Simulation summary

* N on O's site in amorphous In-Ga-Zn oxide (In:Ga:Zn = 2:3:1), at an O site originally bonded to Ga at 1.95 Å, Ga at 2.12 Å, In at 2.13 Å, In at 2.30 Å, Fermi level at the conduction band minimum, against ½N2 and ½O2: DD-PBE0 (remark: a learned potential made the glass; not checked against measurements, and a related check on crystals missed; one site in one model) formation energy in charge state +1 6.02 eV, formation energy in charge state -1 3.17 eV
* fragmentation pathway [SiFBrI<sub>2</sub>]⁺ → SiFBrI + [I]⁺ (gas phase): ωB97M-V//ωB97X-D3(BJ) (remark: not checked against measurements) dissociation energy D_0 3.79 eV
* hydroxyl-terminated α-Al<sub>2</sub>O<sub>3</sub>(0001) (15.3 μ-OH/nm²), band of the bend of OH bonded to two Al (the 3rd highest in wavenumber of 4 such; 4 modes per cell) at the reacting site after the step O-H* + O-MoF5* → (O)2MoF4* + HF (earlier: MoF6 binds at O-H and loses F as HF), 1.4 nm² cell: PBEsol (remark: not checked against measurements; the product may have lower forms) infrared band strength per cell for out-of-plane polarisation 100 km/mol
* clean monoclinic ZrO<sub>2</sub>(-111) slab, N atom (in C9H24HfN3; bonded to 2 C and Hf, and to Zr of the surface; one of 2 alike) of the adsorbed product of the step Hf(NEtMe)4 → Hf(NEtMe)3* + NEtMe*, coverage 0.75 per nm²: HSE06 ΔSCF on r²SCAN+rVV10 geometries (remark: its lab check passed, but had no case like this; the product may have lower forms) N 1s XPS peak position on a binding-energy scale zeroed at the adsorbate-free surface's vacuum level and calibrated with one measured line 403.02 eV
* free pair of neutral tin and thallium atoms, lowest electronic state found, classical scattering by the repulsive part of the potential, Tl striking Sn at rest, by laboratory energy: scalar-relativistic r²SCAN (remark: not checked against measurements) nuclear stopping cross section per target atom at a projectile energy of 272 eV 743 eV Å², nuclear stopping cross section per target atom at a projectile energy of 817 eV 1480 eV Å², nuclear stopping cross section per target atom at a projectile energy of 2722 eV 2860 eV Å², nuclear stopping cross section per target atom at a projectile energy of 8165 eV 4820 eV Å²
* a-Si<sub>3</sub>N<sub>4</sub> with an areal density of 4.3 per nm² for NH<sub>2</sub> and 4.3 per nm² for NH, tricarbonyl(trimethylenemethane)ruthenium adsorbed on a full inhibitor layer of benzenethiol (bound by PhSH + NH2* → C6H5S* + NH3; 3.4 per nm²), 1.16 nm² cell: rev-vdW-DF2//r²SCAN+rVV10 (remark: not checked against measurements; one patch of a glass that a learned potential made; the slab has a lower form) molecular ΔE<sub>ads</sub> (negative for binding) -0.42 eV
* the gas-phase dissociative ionization e⁻ + HfCp2(OMe)2 → HfCp2(OMe)⁺ + OCH3 + 2 e⁻: ωB97M-V//ωB97X-D3(BJ) (remark: not checked against measurements) thermodynamic threshold energy at 0 K 9.70 eV
* amorphous In-Ga-Zn oxide (In:Ga:Zn = 1:2:1), O atom (neighbours Ga at 1.82 Å (which has 4 O), Zn at 1.89 Å (4 O), In at 2.04 Å (3 O); 3.11 Å from the defect) at an O vacancy (charge +1; the missing O was bonded to 1 In, 1 Ga and 1 Zn; nearest metals In at 1.9 Å, Zn at 2.0 Å, Ga at 2.6 Å, Ga at 3.7 Å and Ga at 3.9 Å): HSE06 on r²SCAN geometries (remark: a learned potential made the glass; this form is never the stable one in HSE06) atomic s spin population ρ<sub>s</sub> in the PAW sphere 0.005 electrons, p-orbital spin population in the atom's PAW sphere 0.054 electrons
* perovskite SrTiO3 with 1 Y for Ti and 1 F for O in 4 formula units, lowest arrangement found, stress-free, space group P1, pseudocubic axes a ≤ b ≤ c: PBEsol (remark: not checked against measurements; omits the quantum motion that keeps real SrTiO3 non-polar; includes local shifts around the defects) average polar displacement of Ti along a 0.020 Å, mean polar displacement Δ_Ti along b 0.024 Å, mean Ti polar displacement ⟨u<sub>c</sub>⟩ 0.114 Å
* surface reaction Mo(NH)F<sub>2</sub>(ads) → MoF<sub>2</sub>(ads) + NH(ads) on Mo/N-terminated β-Mo<sub>2</sub>N(001): rev-vdW-DF2 (remark: this method puts whole depositions too far uphill) ΔE<sub>r</sub> (each adsorbed species calculated separately) 0.12 eV
* amorphous InGaZnO_x (In/Ga/Zn molar ratio 1/3/6), O atom (bonded to 1 In, 1 Ga and 2 Zn; 3.71 Å from the defect) at interstitial H (charge +1; as a hydroxyl; nearest metals Zn at 2.4 Å, Zn at 2.5 Å, Zn at 2.7 Å, Ga at 2.9 Å and In at 2.9 Å): r2SCAN (remark: not checked against measurements; a learned potential made the glass; without the cell's charged background, about 0.2 eV higher per unit of positive charge; with the core hole its sign may differ) initial-state contribution to the O 1s binding energy shift from the average over O atoms in the defect-free film 0.29 eV, initial-state ΔBE(O 1s) vs. the same atom without the defect 0.27 eV
* gaseous FeCpMe(CO), name: carbonyl(cyclopentadienyl)(methyl)iron: ωB97M-V//ωB97X-D3(BJ) energy change of the anion on relaxation from the neutral geometry -0.17 eV
* regular O atom near the a-HfO<sub>2</sub>/a-InGaZnO<sub>4</sub> interface, 3.1 Å into the amorphous HfO2 from interface 1, total charge +1, reaction: O-H → H on another O, sought towards the channel's middle: r²SCAN + transition-state theory with a kT/h prefactor (remark: one path at one site in one model; not checked against measurements) log10(k<sub>rev</sub>/s⁻¹) with zero-point energy correction at 125 °C 7.1, log10(k<sub>rev</sub>/s⁻¹) with zero-point energy correction at 400 °C 9.7
* otherwise H-covered Si(001)-2×1, reaction Cl* + H* → HCl(g) (recombinative desorption) at the two atoms of one dimer (Si-Cl and Si-H), 2.36 nm² cell: r²SCAN+rVV10 (remark: this method missed its lab check on barriers; no saddle was found) activation energy 3.07 eV
* CdBr + Br⁻ channel of DEA to gaseous CdBr<sub>2</sub>: CCSD(T)//ωB97X-D3(BJ) (remark: not checked against measurements) thermodynamic threshold energy at 0 K 0.13 eV
* Mo-doped monoclinic ZrO<sub>2</sub> (P21/c) with 12.5% of cation sites doped and charge-compensating cation vacancies on 6.25% of cation sites, stress-free, one quasi-random Zr26Mo4O64 cell: HSE06 on r²SCAN+rVV10 geometries (remark: not checked against measurements) calculated electronic band gap (counting any defect levels) 3.13 eV
* alpha-cristobalite SiO<sub>2</sub> (101) surface, single silanol coverage 4.9 /nm², reaction Hf-O-H* + HfCl4 → Hf-O-HfCl3* + HCl (next cycle's ligand exchange; following O-H* + HfCl4 → O-HfCl3* + HCl and then O-HfCl3* + H2O → O-HfCl2(OH)* + HCl and then O-HfCl2(OH)* + H2O → O-HfCl(OH)2* + HCl and then O-HfCl(OH)2* + H2O → O-Hf(OH)3* + HCl; the grafted Hf is bonded to one O and one OH of the surface), 1.63 nm² cell: RPBE//r²SCAN+rVV10 (remark: not checked against measurements) binding energy before reaction (negative if bound) -0.73 eV, overall reaction energy, from separated reactants to separated products 0.00 eV, product-complex energy relative to the separated reactants (products adsorbed, not yet desorbed) 0.35 eV, E<sub>des</sub> of the gaseous product -0.35 eV
* stack of monoclinic HfO2(010) between W(110) electrodes with 5.6 more O per nm², interface 1: LAK (remark: one small model of the interface; the same calculation in HSE06 failed its lab check) n-type Schottky barrier height (metal Fermi level to oxide CBM) 1.19 eV
* substitutional Gd_Hf defect at the (100) 180° domain wall of Pca2_1 HfO<sub>2</sub>, with the tetragonal pattern kept and the polar layers in register, charge -1, defect at (0.5, 0, 0.5) of the non-polar parent's cell, one defect per 51 Å² of wall, wall moving with oxygen staying in its cation tetrahedron: PBEsol on r²SCAN+rVV10 geometries (remark: not checked against measurements; the fixed cell favours places midway through a step; depends on the cell's width; uncorrected for its images' field, which can attract the wall) domain-wall step barrier through the defect, easier direction 0.193 eV, activation energy for the domain wall to step through the defect (harder direction) 0.195 eV, overall activation energy for the domain wall to cross the defect, easier direction 0.371 eV, overall energy barrier for the domain wall to pass the defect, harder direction 0.374 eV
* amorphous InGaZnO4, Ga atom (bonded to 5 O; 3.39 Å from the defect) at interstitial H (charge -1; as H on metal; nearest metals Ga at 1.7 Å, Zn at 1.7 Å, Ga at 3.0 Å, In at 3.3 Å and Ga at 3.4 Å): LAK on r²SCAN geometries (remark: such values missed their lab check; a learned potential made the glass; the structure isn't a minimum in HSE06; usually not the lowest form at this charge) ⁷¹Ga quadrupolar coupling constant C_Q 25.4 MHz
* molybdenum phosphide MoP (P-6m2), free-standing wire, 0.96 nm across and running along [0001],, 16 atoms per repeat, as Mo8P8: r2SCAN bond deficit of the ideal cut normalised to the bulk bond count (r<sub>cut</sub> = 2.94 Å) 21 %, fraction of undercoordinated atoms in the ideal bulk-cut structure 62 %
* In<sub>2</sub>Se<sub>3</sub> monolayer (α-In<sub>2</sub>Se<sub>3</sub> type), at +1% biaxial strain, uniform polarization reversal at fixed lattice, starting with the fourfold metal below and sixfold above, s is the path length over all atoms: r²SCAN+rVV10 (remark: not checked against measurements) electrostatic potential difference at s = 0.27 Å (top vacuum minus bottom vacuum) -1.33 V, electrostatic potential difference at s = 0.55 Å (top vacuum minus bottom vacuum) -1.30 V, electrostatic potential difference at s = 0.83 Å (top vacuum minus bottom vacuum) -1.23 V, electrostatic potential difference at s = 1.05 Å (top vacuum minus bottom vacuum) -1.15 V, electrostatic potential difference at s = 1.31 Å (top vacuum minus bottom vacuum) -1.03 V, electrostatic potential difference at s = 1.58 Å (top vacuum minus bottom vacuum) -0.87 V
* SiMe3Cl adsorbed on bare β-Ga2O3(010), coverage 0.73 per nm², intact: rev-vdW-DF2//r²SCAN+rVV10 (remark: not checked against measurements; the surface is metastable, as it has a lower form; at best metastable, as a reacted form is lower in r2SCAN+rVV10) adsorption energy E<sub>ads</sub> (negative = exothermic) -0.93 eV
* bulk solid ZnO (P63mc), etch reaction ZnO(s) + 2 Htfac(g) → Zn(tfac)2(g) + H2O(g) (tfac = trifluoroacetylacetonate): r²SCAN+rVV10 overall reaction energy, normalized per atom removed 0.28 eV